Calculated properties

a-SiO2 with OH coverage of 4.1 nm⁻², Xe atom (in FXe; bonded to F, and to O of the surface) of reacted XeF2 (split into FXe (on O) and F (on Si)), coverage 0.69 per nm² by r2SCAN on r2SCAN+rVV10 geometries (remark: one small patch, and a learned potential made the glass; the surface is metastable, as it has a lower form; other products may be lower) → Bader atomic charge q(Xe) in the electronic ground state 1.12 e